Relaxed structures from a DFT study of these cases:
- an O vacancy with added H near the interface of Si4O5N2 on Si(001)
- an O vacancy near the interface of Si4O5N2 on Si(001)

They can include metastable forms and reference structures, such as a clean host or a free molecule. Learned potentials proposed many of the starting structures, and made any amorphous part.

A periodic cell (H7N22O53Si154, charge +2, net moment 1 μB), relaxed in HSE06:
236
Lattice="11.5491 0 0 0 11.5491 0 -0.5436 -0.5228 28.8671" pbc="T T T"
O 10.925 7.369 0.171
O 3.311 11.348 0.323
O 0.426 11.375 0.295
Si 10.332 11.459 0.524
Si 9.314 3.898 0.622
O 5.176 6.075 0.605
Si 4.952 11.31 0.641
Si 2.223 3.604 0.664
Si 4.593 7.581 0.671
Si 5.213 3.346 0.846
Si 9.485 7.501 1.028
Si 2.293 7.615 1.042
Si 1.865 11.382 1.144
Si 9.579 1.825 1.83
O 5.586 8.125 1.833
Si 1.808 5.552 2.044
Si 9.569 9.625 1.986
Si 5.493 1.509 2.142
Si 5.483 5.29 2.057
Si 1.855 1.864 2.236
Si 9.385 5.569 2.263
Si 5.55 9.708 2.299
Si 1.829 9.45 2.396
Si 7.595 1.739 3.272
Si 11.37 1.879 3.423
Si 7.394 5.634 3.445
Si 11.417 5.579 3.446
Si 7.627 9.679 3.406
Si 3.659 5.584 3.523
Si 11.352 9.471 3.532
Si 3.706 1.747 3.642
Si 3.702 9.583 3.748
Si 7.502 3.663 4.743
Si 7.502 7.633 4.722
Si 11.371 -0.086 4.788
Si 7.588 -0.046 4.83
Si 11.363 7.511 4.827
Si 3.706 3.704 4.926
Si 11.384 3.717 4.871
Si 3.704 7.53 4.887
Si 3.647 -0.086 5.056
Si 9.411 7.533 6.144
Si 9.485 -0.104 6.195
Si 1.75 3.685 6.244
Si 5.649 3.672 6.224
Si 9.417 3.701 6.169
Si 1.74 7.533 6.197
Si 5.644 7.559 6.196
Si 5.662 11.426 6.223
Si 1.671 11.434 6.253
Si 9.419 5.626 7.545
Si 1.707 9.473 7.535
Si 9.445 9.476 7.509
Si 1.72 1.773 7.61
Si 5.625 1.759 7.594
Si 9.454 1.787 7.57
Si 1.745 5.623 7.587
Si 5.65 5.623 7.559
Si 5.615 9.481 7.555
Si 3.674 1.725 8.911
Si 7.536 1.737 8.937
Si 3.699 5.613 8.921
Si 11.35 5.614 8.931
Si 3.644 9.479 8.865
Si 7.538 9.474 8.905
Si 11.354 9.469 8.9
Si 11.361 1.759 8.955
Si 7.535 5.615 8.953
Si 3.679 3.64 10.246
Si 3.651 7.581 10.249
Si -0.183 -0.185 10.306
Si 7.519 -0.183 10.314
Si -0.182 3.667 10.29
Si 7.519 3.654 10.265
Si -0.181 7.572 10.27
Si 7.527 7.568 10.278
Si 3.649 11.354 10.278
Si 5.556 -0.202 11.648
Si 1.767 3.616 11.618
Si 5.592 3.628 11.607
Si 9.427 3.598 11.61
Si 1.738 7.532 11.65
Si 5.573 7.633 11.599
Si 9.455 7.583 11.628
Si 1.751 -0.21 11.678
Si 9.447 -0.192 11.676
Si 5.5 5.641 12.793
Si 9.465 5.574 12.814
Si 1.743 5.543 12.933
Si 1.746 1.711 13.042
Si 5.566 1.702 13.007
Si 9.434 1.708 13.056
Si 1.786 9.429 13.082
Si 5.599 9.49 13.107
Si 9.434 9.467 13.082
Si 7.472 5.689 13.969
Si -0.227 5.378 14.209
Si 3.678 5.616 14.273
Si 7.477 1.632 14.393
Si -0.184 1.667 14.421
Si 3.674 1.769 14.412
Si -0.171 9.369 14.411
Si 3.698 9.421 14.523
Si 7.536 9.557 14.522
Si 7.29 3.786 15.233
Si -0.171 7.287 15.502
Si 7.439 7.441 15.515
Si 3.583 3.755 15.714
Si -0.144 -0.269 15.816
Si 3.755 -0.13 15.807
Si -0.287 3.563 15.806
Si 3.696 7.414 15.825
Si 7.583 -0.116 16.126
Si 9.383 6.91 16.637
Si 9.02 3.74 16.691
Si 5.595 4.366 16.753
Si 5.71 6.707 16.906
Si 1.656 6.813 16.873
Si 1.789 0.247 17.008
H 1.742 1.742 16.951
Si 1.678 4.332 17.028
Si 5.52 -0.073 17.398
N 9.211 5.299 17.395
Si 9.732 -0.016 17.477
O 8.234 2.599 17.673
O 1.393 7.783 18.189
O 6.032 3.878 18.299
N 9.574 7.56 18.25
O 5.217 10.105 18.306
N 5.585 1.279 18.545
O 1.954 3.728 18.543
O 6.176 6.868 18.487
O 10.266 1.123 18.568
Si 6.867 2.52 18.578
O 9.824 10.224 18.706
Si 9.592 5.956 18.895
Si 1.836 0.024 19.343
Si 9.151 8.749 19.298
O 11.041 5.494 19.453
Si 1.742 8.359 19.636
O 3.325 8.698 19.706
Si 4.339 9.958 19.677
N 3.481 -0.095 19.84
N 1.035 10.002 19.828
Si 7 7.008 19.86
N 7.589 8.677 19.893
Si 4.489 1.308 19.954
N 1.057 1.539 19.976
O 7.504 2.317 20.048
Si 1.925 3.109 20.036
Si 10.898 1.393 20.063
N 8.426 5.967 20.132
Si 10.949 10.175 20.134
N 3.487 2.618 20.591
O 10.193 8.841 20.593
O 1.275 7.144 20.658
O 7.508 -0.288 20.763
Si 0.384 5.746 20.788
O 10.615 -0.01 20.881
O 10.202 2.542 20.943
O 1.288 4.359 20.95
O 5.342 9.752 20.924
H 6.05 6.805 20.954
Si 6.951 9.77 21.055
Si 7.116 1.234 21.199
N 5.447 1.363 21.408
Si 8.996 5.695 21.737
N 10.728 5.942 22.028
Si 4.437 2.597 22.1
O 8.652 4.196 22.243
Si 9.292 2.72 22.295
O 8.075 1.659 22.425
O 7.385 9.297 22.545
O 8.072 6.729 22.565
H 0.874 10.687 22.885
Si 7.251 7.883 23.321
O 5.659 7.531 23.367
O 3.856 2.097 23.547
O 10.214 2.488 23.59
H 1.224 4.735 23.747
Si 11.008 6.258 23.699
O 11.016 7.884 24.043
Si 1.139 -0.414 24.251
H 7.082 4.521 24.305
N 0.873 5.504 24.302
O 3.24 8.153 24.325
O 2.652 0.013 24.49
O 9.683 5.728 24.464
Si 4.743 7.581 24.693
O 0.135 0.699 24.787
Si 3.705 1.19 24.896
N 7.867 7.856 24.919
Si 10.489 1.778 25.008
N 7.138 5.053 25.161
Si 8.399 6.191 25.335
N 0.902 9.666 25.324
O 5.043 0.442 25.391
O 4.634 6.101 25.367
Si 10.858 8.811 25.351
O 9.816 10.014 25.411
O 9.225 0.986 25.614
Si 2.275 8.499 25.569
N 5.385 8.697 25.826
O 10.941 2.914 26.027
Si 1.345 5.575 25.966
N 7.292 10.626 26.045
O 3.111 2.07 26.107
Si 7.067 8.912 26.052
Si 5.768 5.222 26.178
O 1.782 7.124 26.19
Si 8.909 -0.458 26.271
H 0.956 10.11 26.253
O 2.505 4.549 26.402
Si 5.964 0.014 26.677
O 10.882 7.985 26.711
O 2.975 9.408 26.673
N 5.142 3.756 26.811
Si 3.447 3.378 27.037
N 0.017 5.33 27.024
N 8.885 6.244 26.951
Si 4.489 9.164 27.206
O 6.526 1.37 27.35
Si -0.387 3.702 27.414
O 6.319 6.118 27.416
Si 10.469 6.574 27.449
O 7.463 8.452 27.558
O 9.279 -0.501 27.838
N 5.099 10.621 27.873
Si 6.112 2.832 27.964
Si 7.645 6.87 27.972
O 0.756 2.895 28.195
O 4.384 7.945 28.232
O 9.934 3.704 28.416
O 7.475 3.511 28.494
H 1.236 7.316 28.546
N 3.217 3.05 28.733

A periodic cell (H7N22O53Si154, charge +1), relaxed in HSE06:
236
Lattice="11.5491 0 0 0 11.5491 0 -0.5436 -0.5228 28.8671" pbc="T T T"
O 10.947 7.436 0.169
O 0.42 11.389 0.342
O 3.328 11.358 0.35
Si 10.331 11.462 0.533
Si 9.337 3.925 0.636
O 5.185 6.095 0.618
Si 4.968 11.313 0.646
Si 2.214 3.633 0.66
Si 4.601 7.603 0.667
Si 5.22 3.37 0.871
Si 9.508 7.524 1.021
Si 2.301 7.632 1.039
Si 1.874 11.393 1.147
Si 9.584 1.838 1.83
O 5.592 8.137 1.841
Si 1.806 5.574 2.046
Si 9.57 9.636 2.001
Si 5.499 1.519 2.147
Si 5.493 5.317 2.069
Si 1.857 1.88 2.229
Si 9.398 5.597 2.27
Si 5.555 9.718 2.308
Si 1.835 9.46 2.399
Si 7.601 1.753 3.273
Si 11.375 1.886 3.421
Si 7.406 5.655 3.45
Si 7.631 9.688 3.416
Si 3.659 5.597 3.524
Si 11.423 5.594 3.456
Si 11.358 9.478 3.537
Si 3.707 1.757 3.638
Si 3.705 9.588 3.753
Si 7.507 3.676 4.741
Si 7.505 7.646 4.732
Si 11.376 -0.079 4.79
Si 7.591 -0.033 4.832
Si 11.368 7.521 4.836
Si 3.709 3.712 4.924
Si 11.388 3.723 4.87
Si 3.704 7.537 4.892
Si 3.647 -0.077 5.054
Si 9.415 7.538 6.15
Si 9.487 -0.1 6.195
Si 1.754 3.687 6.243
Si 5.652 3.677 6.221
Si 9.421 3.704 6.168
Si 1.743 7.537 6.205
Si 5.644 7.562 6.2
Si 5.661 11.432 6.222
Si 1.673 -0.113 6.256
Si 9.42 5.626 7.545
Si 1.709 9.475 7.539
Si 9.446 9.48 7.511
Si 1.723 1.776 7.61
Si 5.625 1.763 7.592
Si 9.456 1.79 7.57
Si 1.747 5.623 7.588
Si 5.649 5.624 7.559
Si 5.614 9.485 7.555
Si 3.675 1.723 8.912
Si 7.535 1.734 8.936
Si 3.7 5.609 8.922
Si 11.351 5.61 8.929
Si 3.646 9.476 8.869
Si 7.537 9.472 8.904
Si 11.354 9.467 8.901
Si 11.362 1.756 8.954
Si 7.534 5.611 8.95
Si 3.678 3.635 10.249
Si 3.651 7.574 10.25
Si 7.517 -0.188 10.312
Si -0.183 3.664 10.288
Si 7.516 3.65 10.262
Si -0.183 7.565 10.267
Si 7.525 7.562 10.274
Si -0.184 11.36 10.305
Si 3.649 11.351 10.279
Si 1.764 3.608 11.618
Si 5.592 3.619 11.608
Si 9.424 3.591 11.604
Si 1.734 7.52 11.647
Si 5.574 7.619 11.599
Si 9.453 7.569 11.621
Si 5.556 11.337 11.648
Si 9.446 -0.202 11.673
Si 1.749 11.33 11.677
Si 5.502 5.629 12.798
Si 9.463 5.562 12.813
Si 1.74 5.533 12.934
Si 1.738 1.701 13.04
Si 5.564 1.691 13.007
Si 9.429 1.702 13.046
Si 1.781 9.415 13.077
Si 9.432 9.45 13.072
Si 5.596 9.476 13.104
Si 7.475 5.67 13.977
Si -0.23 5.358 14.209
Si 3.676 5.603 14.272
Si 7.478 1.617 14.388
Si -0.196 1.651 14.416
Si 3.668 1.753 14.406
Si -0.179 9.346 14.402
Si 3.691 9.4 14.515
Si 7.537 9.534 14.512
Si 7.295 3.765 15.241
Si -0.175 7.267 15.501
Si 7.444 7.424 15.52
Si 3.582 3.738 15.708
Si 3.734 -0.152 15.791
Si -0.288 3.542 15.809
Si 3.695 7.397 15.829
Si -0.174 11.258 15.799
Si 7.588 -0.141 16.106
Si 9.385 6.89 16.648
Si 9.023 3.721 16.705
Si 5.593 4.354 16.748
H 1.716 1.714 16.917
Si 5.713 6.694 16.91
Si 1.652 6.786 16.872
Si 1.756 0.219 16.979
Si 1.682 4.303 17.031
Si 5.524 -0.1 17.347
N 9.214 5.28 17.396
Si 9.719 -0.062 17.488
O 8.246 2.606 17.716
O 1.371 7.752 18.181
O 6.024 3.877 18.295
N 9.573 7.531 18.256
O 5.257 10.074 18.259
N 5.589 1.283 18.456
O 1.976 3.679 18.532
O 6.182 6.84 18.486
O 10.231 1.084 18.572
Si 6.858 2.519 18.581
O 9.819 10.184 18.704
Si 9.589 5.928 18.906
Si 1.809 -0.009 19.306
Si 9.146 8.716 19.307
O 11.04 5.463 19.452
Si 1.742 8.323 19.628
O 3.325 8.674 19.644
Si 4.342 9.935 19.612
N 3.482 -0.114 19.685
Si 4.493 1.304 19.833
N 1.034 9.967 19.816
Si 7 6.972 19.872
N 7.585 8.642 19.895
N 1.017 1.499 19.95
Si 1.908 3.054 20.026
Si 10.86 1.346 20.075
O 7.388 2.289 20.083
N 8.423 5.929 20.139
Si 10.955 10.129 20.153
N 3.459 2.531 20.591
O 1.281 7.102 20.645
O 10.195 8.795 20.593
O 7.507 -0.32 20.76
Si 0.376 5.707 20.8
O 10.595 -0.06 20.883
O 1.27 4.307 20.93
O 5.326 9.721 20.872
O 10.137 2.473 20.957
H 6.036 6.767 20.952
Si 6.934 9.741 21.049
Si 7.027 1.177 21.225
N 5.348 1.167 21.358
Si 8.99 5.655 21.758
N 10.723 5.898 22.037
Si 3.891 1.673 22.128
H 2.899 0.599 22.21
O 8.628 4.153 22.244
Si 9.237 2.663 22.325
O 7.983 1.634 22.443
O 7.352 9.268 22.538
O 8.061 6.708 22.553
H 0.904 11.083 22.903
Si 7.239 7.854 23.332
O 5.654 7.499 23.38
O 10.17 2.415 23.604
O 4.038 2.176 23.667
Si 10.981 6.24 23.725
H 1.211 4.731 23.8
O 10.867 7.831 24.059
N 0.872 5.524 24.324
O 3.273 8.176 24.33
Si 1.148 -0.381 24.352
H 7.117 4.456 24.385
O 9.653 5.638 24.447
O 2.673 0.088 24.598
Si 4.739 7.59 24.714
O 0.168 0.757 24.948
N 7.857 7.837 24.923
Si 3.729 1.233 25.003
Si 10.49 1.787 25.065
N 0.93 9.617 25.064
N 7.152 5.044 25.203
Si 8.417 6.183 25.342
Si 10.962 8.874 25.312
O 4.652 6.112 25.404
O 9.832 10.023 25.401
O 5.072 0.485 25.476
Si 2.234 8.616 25.513
O 9.221 1.005 25.681
N 5.406 8.704 25.839
O 10.871 3.006 26.029
Si 1.376 5.661 25.981
Si 7.084 8.916 26.056
N 7.315 10.631 26.063
O 3.118 2.139 26.175
Si 5.786 5.241 26.208
O 1.808 7.201 26.17
Si 8.945 -0.473 26.277
O 2.531 4.628 26.45
O 2.988 9.468 26.645
Si 6.006 0.019 26.727
O 10.92 8.047 26.699
N 5.161 3.782 26.859
N 0.046 5.395 27.043
N 8.923 6.272 26.953
Si 3.458 3.45 27.08
Si 4.473 9.186 27.187
O 6.557 1.373 27.426
Si -0.382 3.772 27.41
O 6.345 6.136 27.447
Si 10.505 6.658 27.435
O 7.492 8.468 27.566
N 5.123 10.618 27.901
O 9.279 11.026 27.861
Si 6.13 2.847 27.994
Si 7.679 6.891 27.968
O 0.771 2.946 28.175
O 4.372 7.977 28.238
O 7.494 3.534 28.52
O 9.971 3.758 28.463
H 1.255 7.341 28.542
N 3.224 3.099 28.774

A periodic cell (H7N22O53Si154, charge -1), relaxed in HSE06:
236
Lattice="11.5491 0 0 0 11.5491 0 -0.5436 -0.5228 28.8671" pbc="T T T"
O 10.962 7.368 0.162
O 3.331 11.345 0.345
O 0.417 11.377 0.355
Si 10.326 11.449 0.535
Si 9.355 3.897 0.618
O 5.192 6.078 0.62
Si 4.973 11.292 0.625
Si 2.222 3.623 0.659
Si 4.613 7.588 0.662
Si 5.228 3.35 0.874
Si 9.521 7.499 0.998
Si 2.309 7.623 1.023
Si 1.877 11.383 1.145
Si 9.587 1.823 1.834
O 5.582 8.12 1.856
Si 1.814 5.568 2.041
Si 9.578 9.613 1.986
Si 5.501 1.495 2.143
Si 5.5 5.3 2.07
Si 1.862 1.871 2.229
Si 9.412 5.578 2.252
Si 5.557 9.708 2.3
Si 1.841 9.449 2.391
Si 7.601 1.744 3.272
Si 11.378 1.88 3.421
Si 7.42 5.641 3.439
Si 11.428 5.591 3.45
Si 7.636 9.677 3.404
Si 3.664 5.592 3.521
Si 11.361 9.474 3.529
Si 3.711 1.748 3.637
Si 3.708 9.588 3.749
Si 7.507 3.669 4.739
Si 7.508 7.637 4.722
Si 11.375 -0.084 4.789
Si 7.592 -0.044 4.827
Si 11.366 7.52 4.83
Si 3.708 3.707 4.921
Si 11.388 3.721 4.867
Si 3.705 7.536 4.887
Si 3.644 -0.081 5.056
Si 9.412 7.541 6.147
Si 9.484 -0.101 6.196
Si 1.752 3.688 6.24
Si 5.65 3.678 6.219
Si 9.419 3.705 6.167
Si 1.741 7.543 6.197
Si 5.646 7.563 6.193
Si 5.661 11.431 6.221
Si 1.67 -0.111 6.258
Si 9.413 5.63 7.543
Si 1.702 9.478 7.54
Si 9.439 9.482 7.515
Si 1.716 1.781 7.611
Si 5.621 1.766 7.591
Si 9.45 1.793 7.573
Si 1.739 5.63 7.579
Si 5.644 5.628 7.553
Si 5.61 9.485 7.553
Si 3.669 1.734 8.911
Si 7.527 1.744 8.941
Si 3.689 5.623 8.911
Si 7.524 5.619 8.949
Si 11.345 5.621 8.924
Si 3.639 9.483 8.868
Si 7.528 9.48 8.91
Si 11.348 9.476 8.905
Si 11.356 1.767 8.957
Si 3.662 3.658 10.239
Si 3.64 7.581 10.248
Si -0.193 -0.177 10.31
Si 7.504 -0.177 10.319
Si -0.193 3.681 10.287
Si 7.502 3.664 10.268
Si -0.193 7.573 10.269
Si 7.511 7.568 10.278
Si 3.638 11.362 10.277
Si 1.755 3.627 11.618
Si 5.565 3.649 11.605
Si 9.415 3.614 11.605
Si 1.725 7.533 11.648
Si 5.556 7.633 11.604
Si 9.441 7.583 11.624
Si 1.742 -0.205 11.682
Si 5.537 -0.194 11.654
Si 9.434 -0.184 11.679
Si 9.452 5.582 12.825
Si 5.487 5.651 12.817
Si 1.726 5.55 12.943
Si 1.72 1.724 13.04
Si 5.518 1.727 12.995
Si 9.414 1.73 13.043
Si 1.768 9.425 13.08
Si 5.578 9.489 13.108
Si 9.417 9.463 13.074
Si 7.465 5.717 13.995
Si -0.241 5.38 14.226
Si 7.433 1.678 14.345
Si 3.655 5.626 14.293
Si -0.207 1.657 14.417
Si 3.635 1.76 14.427
Si -0.189 9.371 14.402
Si 3.673 9.416 14.529
Si 7.514 9.589 14.508
Si 7.284 3.807 15.249
Si -0.176 7.293 15.511
Si 7.452 7.478 15.531
Si 3.554 3.756 15.723
Si -0.21 -0.273 15.795
Si 3.669 -0.145 15.82
Si 11.24 3.55 15.812
Si 3.679 7.413 15.862
Si 7.559 -0.036 16.032
Si 9.007 3.759 16.728
Si 9.393 6.95 16.685
Si 5.572 4.386 16.754
Si 5.727 6.731 16.925
Si 1.628 6.809 16.929
H 1.678 1.622 17.01
Si 1.695 0.123 17.061
Si 1.648 4.297 17.063
Si 5.511 -0.086 17.316
Si 9.619 -0.065 17.426
N 9.234 5.318 17.388
O 8.213 2.658 17.731
O 1.337 7.764 18.22
O 5.293 10.068 18.2
O 5.979 3.888 18.293
N 9.612 7.556 18.274
O 9.299 10.151 18.268
N 5.572 1.286 18.438
O 10.176 1.021 18.535
O 1.909 3.604 18.53
O 6.237 6.867 18.477
Si 6.823 2.534 18.589
Si 9.636 5.973 18.907
Si 9.281 8.88 19.268
Si 1.757 -0.181 19.42
O 11.072 5.444 19.438
O 3.39 8.586 19.531
N 3.492 -0.173 19.633
Si 4.364 9.879 19.553
Si 1.764 8.33 19.684
Si 4.459 1.247 19.81
Si 7.09 7.028 19.855
N 7.693 8.646 19.911
N 0.974 1.381 19.959
Si 1.828 2.934 20.02
Si 10.802 1.134 20.071
O 7.327 2.303 20.096
N 8.455 5.915 20.12
N 1.133 9.89 20.063
O 10.3 8.847 20.494
N 3.401 2.453 20.578
O 1.374 7.006 20.646
O 7.489 -0.315 20.769
Si 0.417 5.662 20.784
O 5.362 9.672 20.809
O 10.547 -0.207 20.872
O 10.095 2.348 20.91
O 1.236 4.215 20.931
H 6.11 6.798 20.921
Si 6.973 9.719 21.008
Si 6.989 1.163 21.223
N 5.31 1.128 21.347
Si -0.236 9.902 21.386
Si 9.021 5.632 21.718
N 10.754 5.864 22.028
Si 3.841 1.602 22.099
H 2.865 0.515 22.244
O 8.652 4.129 22.189
Si 9.219 2.618 22.256
O 7.925 1.645 22.451
O 7.331 9.252 22.536
O 8.105 6.664 22.572
Si 7.264 7.828 23.292
O 5.682 7.436 23.377
O 4.013 2.132 23.643
O 10.115 2.434 23.583
Si 11.008 6.178 23.706
H 1.26 4.676 23.767
O 10.928 7.747 24.125
N 0.895 5.445 24.311
O 3.29 8.118 24.323
H 7.12 4.447 24.364
O 9.684 5.581 24.453
O 2.657 0.082 24.694
O 0.115 0.683 24.703
Si 4.762 7.549 24.695
N 7.88 7.811 24.901
Si 3.754 1.222 24.989
Si 10.49 1.744 24.981
N 0.949 9.592 25.144
N 7.171 5.014 25.197
Si 8.442 6.157 25.309
Si 10.988 8.837 25.318
Si 1.231 -0.274 25.388
O 4.668 6.081 25.414
O 5.112 0.488 25.46
Si 2.244 8.552 25.495
O 9.851 9.978 25.454
O 9.245 0.978 25.68
N 5.431 8.673 25.82
O 10.954 2.907 25.999
Si 1.383 5.606 25.957
Si 7.112 8.889 26.024
N 7.33 10.609 26.059
O 3.166 2.127 26.184
Si 5.812 5.218 26.203
O 1.82 7.141 26.162
Si 8.959 11.056 26.274
O 2.547 4.601 26.465
O 3.014 9.401 26.633
Si 6.026 0.001 26.711
O 10.928 8.017 26.727
H 1.248 0.056 26.819
N 5.184 3.765 26.871
N 8.931 6.239 26.935
N 0.047 5.339 27.02
Si 3.484 3.435 27.085
Si 4.506 9.152 27.166
O 6.571 1.346 27.439
Si -0.37 3.71 27.369
Si 10.517 6.613 27.416
O 6.36 6.109 27.452
O 7.508 8.447 27.545
Si 7.698 6.871 27.942
N 5.128 10.599 27.881
O 9.27 11.033 27.871
Si 6.139 2.821 27.997
O 0.775 2.919 28.185
O 4.414 7.96 28.243
O 9.958 3.677 28.398
O 7.487 3.517 28.544
H 1.26 7.332 28.528
N 3.234 3.086 28.781
